## Sc2PbSnO6 in R3
PBEsol results
bulk modulus: 146 GPa

## Zr4Si3GeTe2Se2 in Fmm2
PBEsol results
bulk modulus: 93 GPa

## InGa4P4Sb in R3m, rhombohedral
PET-OMAD-S (machine-learned potential) results
bulk modulus: 67 GPa

## L10 VRh
PBEsol results
bulk modulus: 259 GPa